First-principles data

Calculations on interstitial Ti in MgAl2O4 spinel [Fd-3m] (with the pure elements as reservoirs) with r2SCAN with HSE06 band edges (remark: a lower state may be missing; an unsure finite-size correction; not checked against measurements) yield a formation energy with Fermi level in mid gap of 2.37 eV and a most stable charge with Fermi level in mid gap of 3 e. Calculations on an Ag_{Zr} center in HZO [#4] (ordered alloy, elemental reference states for all atomic chemical potentials) with rev-vdW-DF2 with HSE06 band edges (remark: not checked against measurements) yield a formation energy with Fermi level in mid gap of 10.00 eV and a most stable charge with Fermi level in mid gap of -2 e. With r2SCAN with HSE06 band edges, we obtain for Mo on In's site in InAlP2 [P-4m2] (with the pure elements as reservoirs) (remark: not checked against measurements) a formation energy with Fermi level in mid gap of 2.11 eV and a most stable charge with Fermi level in mid gap of 1 e. With r2SCAN with HSE06 band edges, we obtain for Sc on Ga's site in GaAl7N8 [Cm] (an ordered alloy, with the pure elements as reservoirs) (remark: not checked against measurements) a formation energy with Fermi level in mid gap of -1.78 eV and a most stable charge with Fermi level in mid gap of 0.00 e. Calculations on Au on Ga's site in Ga7AlAs8 [F-43m] (an ordered alloy, on the 4a site with 4 As neighbours at a mean 2.46 Å, with the pure elements as reservoirs) with r2SCAN with HSE06 band edges (remark: not checked against measurements) yield a formation energy with Fermi level in mid gap of 2.12 eV and a most stable charge with Fermi level in mid gap of -1 e. With rev-vdW-DF2 with HSE06 band edges, we obtain for Ni on Al's site in Ga3AlP4 [P-43m] (an ordered alloy, with the pure elements as reservoirs) (remark: not checked against measurements) a formation energy with Fermi level in mid gap of 2.00 eV and a most stable charge with Fermi level in mid gap of -1 e. Calculations on O on Se's site in Zn4SeS3 [P-43m] (an ordered alloy, with the pure elements as reservoirs) with rev-vdW-DF2 with HSE06 band edges (remark: not checked against measurements) yield a formation energy with Fermi level in mid gap of -1.24 eV and a most stable charge with Fermi level in mid gap of 0.00 e. With r2SCAN+rVV10 with HSE06 band edges, we obtain for Br on S's site in wurtzite CdS [P63mc] (with the pure elements as reservoirs) (remark: not checked against measurements) a formation energy with Fermi level in mid gap of -0.29 eV and a most stable charge with Fermi level in mid gap of 1 e. With HSE06, we obtain for an Ag_{Sb} center in BiSbTe₃ [#10] (ordered alloy, elemental reference states for all atomic chemical potentials) (remark: an unsure finite-size correction; not checked against measurements) a formation energy with Fermi level in mid gap of -0.02 eV, a most stable charge with Fermi level in mid gap of -2 e and a formation energy with Fermi level at valence band top (charge -2) of 0.61 eV. With rev-vdW-DF2 with HSE06 band edges, we obtain for interstitial Ta in As2Se3 [C2/m] (with the pure elements as reservoirs) (remark: a lower state may be missing; the guest may have taken a host atom's site; not checked against measurements) a formation energy with Fermi level in mid gap of -0.01 eV and a most stable charge with Fermi level in mid gap of 3 e. With rev-vdW-DF2 with HSE06 band edges, we obtain for Ni on Nb's site in ferroelectric LiNbO3 [R3c] (with the pure elements as reservoirs) (remark: not checked against measurements) a formation energy with Fermi level in mid gap of 8.76 eV and a most stable charge with Fermi level in mid gap of -2 e. Calculations on a Ru_{Ge} center in Ge₄Se₃S [#2] (chemically ordered alloy, 2i position bonded to 1 sulfur and 2 selenium atoms at 2.53 Å on average, referenced to the pure elemental phases) with rev-vdW-DF2 with HSE06 band edges (remark: not checked against measurements) yield a formation energy with Fermi level in mid gap of 1.09 eV and a most stable charge with Fermi level in mid gap of 0.00 e. With HSE06, we obtain for a Te_{Se} center in α-germanium selenide [#62] (atoms exchanged with reservoirs of the pure elements) (remark: not checked against measurements) a formation energy with Fermi level in mid gap of 0.49 eV, a most stable charge with Fermi level in mid gap of 0.00 e and a formation energy with Fermi level at valence band top (charge 0) of 0.49 eV. Calculations on an Ag_{Al} center in YAl₃N₄ [#8] (atomically ordered alloy, substitution at the 2a Wyckoff site, 4 neighbouring N atoms, average site–N distance 1.96 Å, atoms exchanged with the pure elements) with rev-vdW-DF2 with HSE06 band edges (remark: not checked against measurements) yield a formation energy with Fermi level in mid gap of 5.09 eV and a most stable charge with Fermi level in mid gap of -2 e. With HSE06, we obtain for Mo on Cd's site in Mg3CdTe4 [P-43m] (an ordered alloy, with the pure elements as reservoirs) (remark: a hybrid suits this metal reservoir poorly; not checked against measurements) a formation energy with Fermi level in mid gap of 2.99 eV, a most stable charge with Fermi level in mid gap of 0.00 e, a formation energy with Fermi level at valence band top (charge +2) of 1.39 eV, a formation energy with Fermi level at valence band top (charge +1) of 1.86 eV, a formation energy with Fermi level at valence band top (charge 0) of 2.99 eV and a formation energy with Fermi level at valence band top (charge -1) of 5.11 eV. With HSE06, we obtain for a Sn_{La} center in C-type lanthanum oxide (8a site, 6-fold coordinated by O, average neighbour distance 2.45 Å, with elemental reservoirs) (remark: a hybrid suits this metal reservoir poorly; not checked against measurements) a formation energy with Fermi level in mid gap of 5.37 eV, a most stable charge with Fermi level in mid gap of 1 e, a formation energy with Fermi level at valence band top (charge +1) of 2.90 eV, a formation energy with Fermi level at valence band top (charge -1) of 9.34 eV and a formation energy with Fermi level at valence band top (charge -3) of 18.49 eV. With r2SCAN with HSE06 band edges, we obtain for a W_{Si} center in silicon carbodiimide nitride [#41] (atoms exchanged with reservoirs of the pure elements) (remark: not checked against measurements) a formation energy with Fermi level in mid gap of 4.69 eV and a most stable charge with Fermi level in mid gap of 0.00 e. Calculations on an Alᵢ center in MgZnSe₂ [#115] (ordered alloy, elemental reference states for all atomic chemical potentials) with rev-vdW-DF2 with HSE06 band edges (remark: a lower state may be missing; an unsure finite-size correction; not checked against measurements) yield a formation energy with Fermi level in mid gap of 1.94 eV and a most stable charge with Fermi level in mid gap of 3 e. Calculations on a Si_{Al} center in InAl₃As₄ [#215] (ordered alloy, elemental reference states for all atomic chemical potentials) with rev-vdW-DF2 with HSE06 band edges (remark: not checked against measurements) yield a formation energy with Fermi level in mid gap of 1.35 eV and a most stable charge with Fermi level in mid gap of 1 e. Calculations on a Crᵢ center in α-calcium fluoride (atoms exchanged with reservoirs of the pure elements) with r2SCAN with HSE06 band edges (remark: a lower state may be missing; an unsure finite-size correction; not checked against measurements) yield a formation energy with Fermi level in mid gap of 2.02 eV and a most stable charge with Fermi level in mid gap of 2 e. Calculations on a Cuᵢ center in Al₂SbAs [#115] (ordered alloy, elemental reference states for all atomic chemical potentials) with r2SCAN+rVV10 with HSE06 band edges (remark: a lower state may be missing; not checked against measurements) yield a formation energy with Fermi level in mid gap of 1.17 eV and a most stable charge with Fermi level in mid gap of 1 e. With rev-vdW-DF2 with HSE06 band edges, we obtain for Ti on Ge's site in diamond-cubic Ge [Fd-3m] (with the pure elements as reservoirs) (remark: an unsure finite-size correction; not checked against measurements) a formation energy with Fermi level in mid gap of 1.55 eV. With r2SCAN+rVV10 with HSE06 band edges, we obtain for a Be_{Al} center in GaAlSb₂ [#115] (ordered alloy, elemental reference states for all atomic chemical potentials) (remark: not checked against measurements) a formation energy with Fermi level in mid gap of 0.60 eV and a most stable charge with Fermi level in mid gap of -1 e. Calculations on an Arᵢ center in argutite (germanium dioxide) (atoms exchanged with reservoirs of the pure elements) with r2SCAN with HSE06 band edges (remark: a lower state may be missing; the guest may have taken a host atom's site; not checked against measurements) yield a formation energy with Fermi level in mid gap of 11.14 eV and a most stable charge with Fermi level in mid gap of 2 e.